Simulation summary

PET-OMat-S (machine-learned potential) predicts that 6H-SiC (at 12 GPa, started as P63mc (form 2)) has a ΔH with respect to P63mc (form 1) of -2.06 meV per atom.